| crystal | symmetry | system | method | remark | result |
|---|---|---|---|---|---|
| rhombohedral Al3 Mg2 Rh1 | R-3m, rhombohedral | rhodium-site gold (AuRh), 1/4 substitution | r2SCAN+rVV10 | doubtful | electronic DOS in a window of about ±0.4 eV centered on the Fermi energy 0.323 states/eV per atom |
| WNi2 | P6/mmm | neutral W-on-Ni antisite, 36-atom cell | r2SCAN | doubtful | electronic DOS in a window of about ±0.4 eV centered on the Fermi energy 0.779 states/eV per atom |
| Zr2PdNiCu2Ga2 | P-4m2 | Zn substituting for Ga, 1 in 8 | r2SCAN+rVV10 | - | electronic DOS in a window of about ±0.4 eV centered on the Fermi energy 0.429 states/eV per atom |
| TiWMn4 | F-43m | neutral H interstitial, 24-atom cell | HSE06 | - | electronic DOS in a window of about ±0.4 eV centered on the Fermi energy 0.744 states/eV per atom |
| Nb2AlC MAX phase | P6_3/mmc, hexagonal | - | PBEsol | - | electronic DOS in a window of about ±0.4 eV centered on the Fermi energy 0.372 states/eV per atom |
| Sr3Ti2RuO9 | Cmmm | - | r2SCAN | - | electronic DOS in a window of about ±0.4 eV centered on the Fermi energy 0.119 states/eV per atom; degree of spin polarisation around EF -80.42 %; largest on-site spin moment 1.239 Bohr magnetons |
| orthorhombic O8 Ti3 V1 | C222, orthorhombic | - | AM05 | - | electronic DOS in a window of about ±0.4 eV centered on the Fermi energy 0.325 states/eV per atom; degree of spin polarisation around EF 81.75 %; largest on-site spin moment 0.828 Bohr magnetons |
| rhombohedral C4 Nb1 Ta2 V1 | R3m, rhombohedral | neutral niobium monovacancy (v_Nb), calculated in a cell of 32 atoms | TM | - | electronic DOS in a window of about ±0.4 eV centered on the Fermi energy 0.349 states/eV per atom |